Calculated properties

Task: estimate the B2GP-PLYP-D3(BJ)//ωB97X-D3(BJ) result for the gas-phase dissociation Hf(OMe)4(PH3) → Hf(OMe)3(PH3) + OCH3 (remark: not checked against measurements).
Answer: BDE at 0 K 5.10 eV

Task: estimate the ωB97M-V//ωB97X-D3(BJ) result for the gas-phase bond fission of PH(OH) yielding P(OH) + H (remark: not checked against measurements).
Answer: BDE at 0 K 3.15 eV